the reaction Al(N(CH3)2)Br2* → Al(N(CH3)2)Br* + Br* on Al-terminated Al3Ta(110)
functional: rev-vdW-DF2
remark: this method missed its lab check
activation energy from the adsorbed reactant: 0.49 eV
energy of the activated complex relative to the reactant in the gas phase: -2.33 eV

O elimination from cyclo[C(CH2CH3)(O)CHCHCHCH]* to give (EtCp)* + O* on Rh(211)
functional: rev-vdW-DF2
remark: this method missed its lab check
activation energy from the adsorbed reactant: 0.44 eV

decomposition of surface-bound CH2CHCCH to surface-bound CHCHCCH and hydrogen adatom on Cu(111)
functional: rev-vdW-DF2
remark: this method missed its lab check
activation energy from the adsorbed reactant: 1.28 eV
energy of the activated complex relative to the reactant in the gas phase: -0.15 eV

reaction RuO(tmm)* → RuO* + tmm* on Ru(0001), tmm: trimethylenemethane
functional: optB88-vdW//rev-vdW-DF2
remark: the same calculation in rev-vdW-DF2 missed its lab check
activation energy from the adsorbed reactant: 0.59 eV

splitting of surface-bound CCCC into 2 surface-bound C2 fragments on aluminum-terminated Al3Ti(110)
functional: optB88-vdW//rev-vdW-DF2
remark: the same calculation in rev-vdW-DF2 missed its lab check
activation energy from the adsorbed reactant: 0.82 eV

the reaction CHCHCHCHC* → CHCCHCHC* + H* on Al-terminated θ-CuAl2(001)
functional: rev-vdW-DF2
remark: this method missed its lab check
activation energy from the adsorbed reactant: 0.65 eV

acac loss from adsorbed SiI3OC(CH3)(CHC(CH3)(O)), giving acac* + SiI3*, on Ni/Si-terminated NiSi(111), acac: acetylacetonate
functional: optB88-vdW//rev-vdW-DF2
remark: the same calculation in rev-vdW-DF2 missed its lab check; a lower, chelated state may have been missed; only an estimate, as no saddle converged
activation energy from the adsorbed reactant: 0.54 eV

CH3C(CH2)NC(CH3)NC(CH3)CH3(ads) → CH3C(CH2)NC(CH3)NC(CH2)CH3(ads) + H(ads) on Ni-terminated δ-Ni2Si(100) (axes b < a < c)
functional: RPBE//rev-vdW-DF2
activation energy from the adsorbed reactant: 0.51 eV
energy of the activated complex relative to the reactant in the gas phase: -0.22 eV

cyclo[C(CH)CCCHCH]* isomerization to CHCCHCHCC* over Si-terminated IrSi(011) (indexed with b < a < c)
functional: RPBE//rev-vdW-DF2
remark: the barrier may be too low, as DFT didn't follow the whole path
activation energy from the adsorbed reactant: 1.78 eV

decomposition of surface-bound SiH2F2 to surface-bound SiHF2 and hydrogen adatom on Mo(321)
functional: optB88-vdW//rev-vdW-DF2
remark: the same calculation in rev-vdW-DF2 missed its lab check; it probably has a faster way to split
activation energy from the adsorbed reactant: 0.01 eV
energy of the activated complex relative to the reactant in the gas phase: -1.90 eV

CH3CHC(CH)CHCHCH* → CHCHCHCCH* + CH3CH* on Si-terminated CoSi2(111)
functional: r²SCAN+rVV10//rev-vdW-DF2
remark: the same calculation in rev-vdW-DF2 missed its lab check
activation energy from the adsorbed reactant: 0.86 eV

the reaction SiHF3* → SiF3* + H* on Si-terminated PtSi(011) (axes b < a < c)
functional: rev-vdW-DF2
remark: this method missed its lab check
activation energy from the adsorbed reactant: 0.40 eV
energy of the activated complex relative to the reactant in the gas phase: 0.18 eV

the reaction Sc(Cp)* → Sc(cyclo[CCHCHCHCH])* + H* on Al/Sc-terminated Al3Sc(111)
functional: rev-vdW-DF2
remark: this method missed its lab check
activation energy from the adsorbed reactant: 1.15 eV

the reaction SiHN(CH3)2* → SiN(CH3)2* + H* on Si/Ti-terminated C54-TiSi2(131) (axes a < b < c)
functional: r²SCAN+rVV10//rev-vdW-DF2
remark: the same calculation in rev-vdW-DF2 missed its lab check
activation energy from the adsorbed reactant: 0.60 eV

dissociation step *Ir(C2H5)Cl2 → *IrCl2 + *C2H5 on the (111) facet of Ir
functional: r²SCAN+rVV10//rev-vdW-DF2
remark: the same calculation in rev-vdW-DF2 missed its lab check; only an estimate, as no saddle converged
activation energy from the adsorbed reactant: 0.47 eV

the reaction Al(CH3)2Cl* → Al(CH3)2* + Cl* on Al/Ir-terminated IrAl(110)
functional: r²SCAN+rVV10//rev-vdW-DF2
remark: the same calculation in rev-vdW-DF2 missed its lab check
activation energy from the adsorbed reactant: 0.50 eV
energy of the activated complex relative to the reactant in the gas phase: -1.70 eV